Simulation summary

At the r2SCAN+rVV10 with HSE06 band edges level, N on Se's site in Tl2GeSe3 (P-1) (site 2i at 0.22 0.97 0.49) (remark: further charges may be stable) shows a unpaired electrons (charge 0) of 1 and a unpaired electrons (charge -1) of 0.00. According to r2SCAN with HSE06 band edges, a vacant calcium site (VCa) in Ba3CaSi2 (#72) (remark: further charges may be stable) has a unpaired electrons (charge +3) of 1 and a unpaired electrons (charge -2) of 0.00. According to r2SCAN with HSE06 band edges, a vacant aluminum site (VAl) in monoclinic aluminum niobate (#12) (remark: further charges may be stable) has a unpaired electrons (charge +1) of 0.00, a unpaired electrons (charge 0) of 1, a unpaired electrons (charge -1) of 0.00, a unpaired electrons (charge -2) of 1 and a unpaired electrons (charge -3) of 0.00. At the r2SCAN with HSE06 band edges level, nitrogen on the oxygen site (NO) in barium yttrium tantalate (#87) (site 4e at 0 0 0.26) (remark: further charges may be stable) shows a unpaired electrons (charge +3) of 0.00, a unpaired electrons (charge +2) of 1, a unpaired electrons (charge 0) of 1 and a unpaired electrons (charge -1) of 0.00. According to r2SCAN with HSE06 band edges, O on F's site in SrMgF4 (Cmc21) (site 4a at 0 0.08 0.57) (remark: further charges may be stable) has a unpaired electrons (charge +2) of 1, a unpaired electrons (charge +1) of 0.00, a unpaired electrons (charge 0) of 1 and a unpaired electrons (charge -1) of 0.00. At the r2SCAN+rVV10 with HSE06 band edges level, S vacancy in orthorhombic GeS (Pnma) (remark: further charges may be stable) shows a unpaired electrons (charge +2) of 0.00, a unpaired electrons (charge +1) of 1, a unpaired electrons (charge 0) of 0.00, a unpaired electrons (charge -1) of 1 and a unpaired electrons (charge -2) of 0.00. At the r2SCAN with HSE06 band edges level, zirconium on the lanthanum site (ZrLa) in La3CuGeS7 (#173) (remark: further charges may be stable) shows a unpaired electrons (charge +1) of 0.00, a unpaired electrons (charge 0) of 1 and a unpaired electrons (charge -3) of 0.00. At the r2SCAN+rVV10 with HSE06 band edges level, O on Cl's site in RbCdCl3 (Pnma) (site 4c at 0.47 0.25 0.1) shows a unpaired electrons (charge +1) of 0.00, a unpaired electrons (charge 0) of 1 and a unpaired electrons (charge -1) of 0.00.